TiCo6Si6 in P6/mmm was studied in MACE-MPA-0 (machine-learned potential), where its formation energy equals -0.54 eV/atom.